Simulation summary

Calculations on gaseous Si(NCO)2 (name: bis(isocyanato)silicon) with G0W0@ωB97X-D3(BJ)//ωB97X-D3(BJ) (remark: not checked against measurements) yield a binding energy of occupied level 11 (counted from the highest, with levels of like energy grouped) of 21.0 eV, a binding energy of occupied level 12 (counted from the highest, with levels of like energy grouped) of 29.3 eV and a binding energy of occupied level 13 (counted from the highest, with levels of like energy grouped) of 34.5 eV.